| crystal | space group | system | method | remark | result |
|---|---|---|---|---|---|
| La2WN4(001) slab | Fddd | thickness t = 13.1 Å | DFT-r2SCAN | - | surface energy 1.0 J/m² |
| Mg3Ir2RhGa3(10-10) slab | P-62m | thickness t = 12.6 Å | MS1 | - | calculated band gap 0.0 eV |
| L12 Pt3Sn | - | - | DFT-HSE06 | - | density of states within about 0.4 eV of the Fermi level 0.206 states/eV per atom |
| AuCoS2 | R-3m | - | DFT-HSE06 | - | calculated smallest direct gap 2.735 eV |
| Ti4Ru5Ge | P4/mmm | - | DFT-r2SCAN | - | lattice constant a 3.062 Å; lattice constant c 15.17 Å; density 8.983 g/cm³; mean distance to the nearest neighbour 2.637 Å; shortest distance between two atoms 2.608 Å |
| Y5ZrSb6(010) slab | C2/m | thickness t = 12.8 Å | DFT-r2SCAN | - | density of states within about 0.2 eV of the Fermi level 0.306 states/eV per atom |
| La3Cu | Imm2 | neutral Cu vacancy, 36-atom cell, La-rich | DFT-HSE06 | doubtful: it includes the strain energy of another functional's geometry | formation energy 0.5 eV |
| β-Hg | I4/mmm | neutral interstitial H, 32 atoms per supercell, pure elements as reference | DFT-PBEsol | - | formation energy 0.7 eV |
| MoIr4Cu3Al4 | C2 | - | DFT-PBEsol | - | volume 14 Å³ per atom |
| In3AlGaP5 | Pm | - | DFT (LDA) | doubtful: it includes the strain energy of another functional's geometry | formation energy -0.3 eV per atom |
| Sc3PdGa2(101) slab | P4/mmm | thickness t = 12.6 Å | r2SCAN+SOC | - | surface energy 1.6 J/m² |
| SrSnS2(100) slab | Pmn2_1 | thickness t = 8.3 Å | DFT-HSE06 | - | ionization energy 4.8 eV |
| PdNiIn2Bi | P3m1 | neutral Ni interstitial, 30-atom cell, from the pure elements | DFT-PBEsol | - | formation energy 0.5 eV |
| SrSnF6 | Fm-3m | (001) surface, 17.5 Å film | SevenNet-l3i5 (machine-learned potential) | - | surface energy 0.3 J/m² |
| ScRh2Ni | P4/mmm | substitutional Cu impurity at the Ni site, on 1 of 8 sublattice sites | HISS | - | density of states within about 0.4 eV of the Fermi level 0.651 states/eV per atom |
| ZrTa2SiC4 | P3m1 | substitutional Y impurity at the Zr site, on 1 of 4 sublattice sites | SCAN+rVV10 | doubtful: it includes the strain energy of another functional's geometry | substitution energy 0.6 eV |
| SnSi2Ge3 | Cc | neutral Sn vacancy, 36-atom cell | DFT-HSE06 | - | calculated widest gap near the Fermi level 0.345 eV; calculated gap between filled and empty levels 0.000 eV |
| Ca4Pt4Si3Ge | R3 | - | rev-vdW-DF2 | doubtful: it includes the strain energy of another functional's geometry | energy of mixing from CaPtSi and CaPtGe in the P213 structure -2.194 meV/atom |
| Sc4InGaN2 | P-6m2 | neutral native N interstitial, 32-site supercell | DFT (LDA) | - | density of states within about 0.4 eV of the Fermi level 0.487 states/eV per atom |
| TaNbSi3C5 | P3m1 | - | PBEsol+DMFT | - | largest lasting moment of a d shell in the paramagnet 0.098 μB; largest instantaneous moment of a d shell 1.628 μB |
| RbNaO | P4/nmm | (100) surface, 8.1 Å film | DFT-HSE06 | - | calculated band gap 1.6 eV |
| NaCd2GaO4 | I-42m | neutral Na vacancy, 40 atoms per supercell, pure elements as reference | DFT (LDA) | doubtful: it includes the strain energy of another functional's geometry | formation energy 4.6 eV |
| SrMgSe2(11-20) slab | R-3m | thickness t = 10.3 Å | DFT-HSE06 | - | calculated smallest direct gap 2.335 eV |
| Sr3GeO5 | P-43m | neutral Ge vacancy, 36-site supercell | Hartree-Fock | - | net spin moment of the cell 4 μB; largest spin moment on one atom 0.927 μB |